Calculated properties

[hybrid DFT (HSE06)] Ca2Pd2In3, (110) slab, thickness ≈ 8 Å, indices referred to the ordered cell, Li substituted for the outermost Ca: N(E) within ~0.2 eV of E_F = 0.441 states/eV per atom
[DFT (r2SCAN)] Ru4Ir5(1 1 0) surface (I4/mmm), thickness t = 11.4 Å: avg. NN distance r_NN = 2.612 angstrom, film thickness (nucleus to nucleus) = 9.405 angstrom, separation of the closest pair of atoms = 2.588 angstrom
[LDA (VWN)] ordered Hf0.5Zr0.5Al2 (F-43m): N(E) within ~0.4 eV of E_F = 0.383 states/eV per atom
[DFT (r2SCAN)] ordered Ge0.4Si0.6 (I-4m2), As replacing Si (As_{Si}) (site 2 of 3), sublattice concentration 1/18: a = 3.908 angstrom, lattice parameter c = 27.67 angstrom, mean distance between the dopant and its 4 nearest neighbours = 2.440 angstrom, relative change in volume per atom = 0.096 %
[DFT-PBEsol] MgFeF4(0 0 1) surface (C2/c), thickness t = 3.6 Å: magnetic moment per atom = 0.67 μ_B/atom
[HLE17] Ba2SrV2O8 (R-3m), neutral O vacancy (2-fold site), 26-atom cell (remark: doubtful: the cell's symmetry or starting geometry may have kept it from a lower structure): theoretical widest band gap in the vicinity of the Fermi level = 2.795 eV, theoretical energy gap between occupied and unoccupied states = 0.602 eV
[DFT-PBEsol] Li2NbO3 (C2/m), Mg replacing Li (Mg_{Li}) (site 3 of 3), sublattice concentration 1/12 (remark: doubtful): total spin magnetic moment of the cell = 0.471 Bohr magnetons, maximum atom-resolved spin moment = 0.065 Bohr magnetons
[DFT-PBEsol] SrPdZnGe2 (I-4m2): stiffness matrix element C33 = 136.0 GPa, stiffness matrix element C44 = 37.37 GPa, VRH Poisson's ratio = 0.302, longitudinal wave velocity of the polycrystalline aggregate = 4.286 km s⁻¹, transverse acoustic velocity v_T in polycrystalline form = 2.284 km s⁻¹, Θ_D (elastic) = 283.3 K
[DSH] Cs2Rb2TeSe (Imma): theoretical band gap = 3.69 eV
[hybrid DFT (HSE06)] Rb2CuF5 (P4/mmm), neutral Cu vacancy (V_{Cu}), cell size N_atoms = 32: theoretical energy gap between occupied and unoccupied states = 1.276 eV, total spin magnetic moment of the cell = 1 Bohr magnetons, maximum atom-resolved spin moment = 1.280 Bohr magnetons
[r²SCAN+D3(BJ)-ATM] KMgH9C2O10 (P-1), neutral Li interstitial (Li_{i}), cell size N_atoms = 46: total spin magnetic moment of the cell = 1 Bohr magnetons, maximum atom-resolved spin moment = 0.270 Bohr magnetons
[DFT (r2SCAN)] ordered Ga0.5Al0.5Bi (R3m), neutral Bi vacancy (V_{Bi}) (next to 3 Al and 1 Ga), cell size N_atoms = 28: N(E) within ~0.4 eV of E_F = 0.347 states/eV per atom
[DFT (r2SCAN)] BiSb3Te6 (P2_1/m): average electron effective mass = 0.20 m_e
[DFT (r2SCAN)] InTe (Fm-3m), Pt replacing In (Pt_{In}), sublattice concentration 1/16: a = 6.184 angstrom, mean distance between the dopant and its 6 nearest neighbours = 2.850 angstrom, relative change in volume per atom = -2.083 %
[mBEEF] WPd12Sn3 (P4/mmm), neutral W-on-Sn antisite (site 2 of 2), 32-atom cell, from the pure elements (remark: doubtful: it includes the strain energy of another functional's geometry): defect formation energy = 3.22 eV
[r²SCAN+SOC] Ru2Pt3 (R-3m): theoretical band gap = 0.00 eV